Calculated properties

The (010) surface of CsClF2 [C2/m] (12.1 Å thin film) was studied in PBEsol+D3 (remark: doubtful: it includes the strain energy of another functional's geometry), where its γ_surf equals 0.21 J/m2. The (010) surface of Fe2C [Pbcm] (9.7 Å thin film) was studied in GGA-PBEsol, where its γ_surf equals 3.38 J/m2. The (001) surface of Na5BrI4 [I4/mmm] (15.8 Å thin film) was studied in DFT-LDA (remark: doubtful: it includes the strain energy of another functional's geometry), where its γ_surf equals 0.20 J/m2. The (101) surface of BaMg2Bi2 [I4/mmm] (4.4 Å thin film) was studied in HISS (remark: doubtful: it includes the strain energy of another functional's geometry), where its γ_surf equals 0.45 J/m2.